With PET-OMat-S (machine-learned potential), we obtain for Mn₆Te₅S (space group R3, no. 146) (+0.8% uniaxial strain along [11-20]) a volume of 22.2 Å³/atom.
With PET-OMat-S+D3(BJ) (machine-learned potential), we obtain for the silver tantalum iodide AgTaI₆ (space group C2/m, no. 12) a volume of 35.9 Å³/atom.
With HSE06 hybrid DFT, we obtain for Mg₃Cd₃S₄Se₂ (space group P3m1, no. 156) (-3% biaxial strain in the (0001) plane) a volume of 24.4 Å³/atom.
Calculations on Sr₃AsClBr₂ (space group P4/mmm, no. 123) with r2SCAN meta-GGA yield a theoretical Eg^dir of 1.859 eV.